Computed values

Ca2Ag2Al3Ga3 (space group C2) by r2SCAN => average distance from Ga to its 5 nearest neighbors 2.639 Å, average distance from Al to its 5 nearest neighbors 2.685 Å
Ba3Pd3Ga2SiGe6 (space group Fmm2) by r2SCAN => average distance from Ga to its 5 nearest neighbors 2.732 Å